r2SCAN gives BeZnSi2P4 in I-4 (at 600 K) a cutoff frequency for 50% of the phonon heat transport of 66 cm^-1 and a cutoff frequency for 90% of the phonon heat transport of 172 cm^-1.

r2SCAN predicts that Cu2Al2TeS3 in C2 (remark: signs depend on the cell's orientation) has an e34 component of the piezoelectric stress tensor of -0.10 C m⁻² and an e36 component of the piezoelectric stress tensor of -0.04 C m⁻².